| compound | symmetry | case | functional | remark | result |
|---|---|---|---|---|---|
| Sr2AlO3H | I4mm, #107 | neutral Sr vacancy (next to 4 H and 5 O), 35-atom supercell | r²SCAN | - | calculated largest energy gap near the Fermi level 4.322 eV; calculated energy separation between the highest filled and lowest empty states 0.000 eV |
| Y6MoO12 | R-3, #148 | Hf replacing Y, site fraction 1/12 | HSE | - | calculated largest energy gap near the Fermi level 1.904 eV; calculated energy separation between the highest filled and lowest empty states 1.904 eV; total spin magnetic moment of the cell 1 Bohr magnetons |
| CuI2O6 | P2_1/m, #11 | neutral Cu self-interstitial, 36-atom cell, μi = μi(pure element) | HSE06+D3(BJ) | doubtful: it includes the strain energy of another functional's geometry | energy of formation 1.81 eV |
| Cs2MoOCl5 | I4mm, #107 | (100) face, 7.2 Å thick film | HSE | - | surface energy γ 0.08 J/m² |
| In3Ga2P2As3 | Cm | (010) surface, 8.2 Å film | GGA-PBEsol | - | calculated Eg^dir 1.169 eV |
| MnIr7 | I4/mmm | - | GGA-PBEsol | - | DOS within ~0.4 eV of EF 0.948 states/eV per atom; maximum spin magnetic moment on a single atom 2.752 Bohr magnetons |
| Ge3C2 | Imm2, #44 | (110) face, 8.1 Å thick film | r²SCAN | - | average nearest-neighbor distance 2.017 Å; film thickness (nucleus to nucleus) 8.181 Å; smallest interatomic separation 1.906 Å |
| Zr2CoNiSb2 | I-42d | (110) surface, 6.4 Å film | HSE | - | DOS within ~0.2 eV of EF 0.335 states/eV per atom |
| Mg2Cd3S3Se2 | Imm2, #44 | (100) face, 8.3 Å thick film | AM05 | - | surface energy γ 0.44 J/m² |
| Pb4GeTe5 | I4 | (110) surface, 21.3 Å film | rev-vdW-DF2 | - | calculated Eg^dir 1.004 eV |
| Pt9Pd2Au | P4/mmm, #123 | neutral Pt vacancy (site 2 of 4), 24-atom supercell | GGA-PBEsol | - | DOS within ~0.4 eV of EF 1.379 states/eV per atom |
| Hf5C4N | - | (100) film, about 11 Å thick ({310} on the underlying cubic axes), with Si for the outermost C | GGA-PBEsol | - | average nearest-neighbor distance 2.222 Å; height difference Δz between the highest and lowest atoms 11.55 Å; nearest-neighbor distance between a substituted site and the rest of the film 2.498 Å |
| MgBrAt | C2/m, #12 | - | HSEsol | - | calculated Eg^dir 3.476 eV |
| ScBiSb2Te6 | R3m, #160 | Pb replacing Bi, site fraction 1/4 | EV93 | - | calculated largest energy gap near the Fermi level 0.462 eV; calculated energy separation between the highest filled and lowest empty states 0.000 eV |
| Ag2Cu3NiSn2 | Pm, #6 | neutral Ag on the Cu site (site 3 of 3), 32-atom cell, μi = μi(pure element) | PET-OMAD-S (machine-learned potential) | - | energy of formation 0.06 eV |
| Cs2Li3GaO4 | Ibam, #72 | N replacing O, site fraction 1/16 | r²SCAN | doubtful | calculated largest energy gap near the Fermi level 2.445 eV |
| Cs4RhO4 | C2/m, #12 | - | HSE | - | formation enthalpy -1.09 eV/atom |
| WPtCu | P4/nmm, #129 | (100) face, 5.5 Å thick film | r²SCAN+rVV10 | - | surface energy γ 2.75 J/m² |
| CuPt-ordered Ga2PAs | R3m | - | SevenNet-0 (machine-learned potential) | - | mean atomic volume 22.2 A^3/atom |
| NiZn2O4 | Imma, #74 | neutral O vacancy (next to 2 Ni and 2 Zn), 28-atom cell, μi = μi(pure element) | GGA-PBEsol | - | energy of formation 1.85 eV |
| Zr4AsN2S | P-6m2, #187 | (11-20) face, 5.1 Å thick film | GGA-PBEsol | - | surface energy γ 1.81 J/m² |
| Mg3Y3Cu2Ga | P-62m, #189 | (10-10) face, 6.4 Å thick film | r²SCAN | - | average nearest-neighbor distance 2.778 Å; film thickness (nucleus to nucleus) 4.957 Å; smallest interatomic separation 2.705 Å |
| Rb5H3Cl2 | C2/m, #12 | neutral Rb vacancy (12-fold site), 30-atom supercell | SCAN+rVV10 | - | total spin magnetic moment of the cell 1 Bohr magnetons; maximum spin magnetic moment on a single atom 0.087 Bohr magnetons |
| ZrZn3 | P6_3/mmc, #194 | Sc replacing Zr, site fraction 1/6 | GGA-PBEsol | - | DOS within ~0.4 eV of EF 0.402 states/eV per atom |